First-principles data

r²SCAN+rVV10 predicts that Be₃ZnTe₄ (space group P3m1) has a modulus of rigidity of 36 GPa and a Young's modulus (Y) of 90 GPa.
r2SCAN meta-GGA predicts that V5ReSi2 (space group P-4b2) has a modulus of rigidity of 110 GPa and a Young's modulus (Y) of 283 GPa.